Ge2CO6 in C2 (+0.8% biaxial strain in the (001) plane) was studied in PBEsol, where its maximum distance from C to its first-shell neighbors equals 1.398 Å and its relative change in the (001) interplanar spacing equals -0.635 %.

Within r2SCAN, Y2Re4SiGeC2 in Amm2 is found to have a maximum distance from C to its first-shell neighbors of 1.943 Å.

Hf4CN3 in C2/m (+1.5% biaxial strain in the (001) plane) was studied in PBE, where its maximum distance from C to its first-shell neighbors equals 2.289 Å and its relative change in the (001) interplanar spacing equals -0.825 %.

Ta3CN2 in Imm2 (+1% biaxial strain in the (001) plane) was studied in PBEsol, where its maximum distance from C to its first-shell neighbors equals 2.179 Å and its relative change in the (001) interplanar spacing equals -0.688 %.

Within r2SCAN, CSi7 in Pm (-1.5% uniaxial strain along [100]) is found to have a maximum distance from C to its first-shell neighbors of 2.092 Å and an avg. transverse strain ε_T of 0.207 %.

Within PBEsol, Ge2SiC in Pmm2 (at 3 GPa) is found to have a maximum distance from C to its first-shell neighbors of 2.024 Å and a relative volume change of -2.700 %.

Within PBEsol, W₃MoC₄ in Imm2, no. 44 (under uniaxial strain of -0.75% in the [100] direction) is found to have a maximum distance from C to its first-shell neighbors of 2.195 Å and an avg. transverse strain ε_T of 0.171 %.

Within PBEsol, W₂C (ditungsten carbide) in Pbcn, no. 60 is found to have a maximum distance from C to its first-shell neighbors of 2.114 Å.

Within PBEsol, HfZr2Nb2C2N3 in Imm2 (+0.8% uniaxial strain along [100]) is found to have a maximum distance from C to its first-shell neighbors of 2.316 Å and an avg. transverse strain ε_T of -0.190 %.

VTa₂NbC₄ in Pmm2, no. 25 (under uniaxial strain of -0.75% in the [100] direction) was studied in r2SCAN, where its maximum distance from C to its first-shell neighbors equals 2.247 Å and its avg. transverse strain ε_T equals 0.174 %.

Within PBEsol, Sn₂CGe in Pmm2, no. 25 (external pressure of 1.5 GPa) is found to have a maximum distance from C to its first-shell neighbors of 1.971 Å and a relative volume change of -2.064 %.

TiMoCN in Cm, no. 8 (under biaxial strain of -1.2% in the (001) plane) was studied in PBEsol, where its maximum distance from C to its first-shell neighbors equals 2.138 Å and its relative change in the (001) interplanar spacing equals 0.648 %.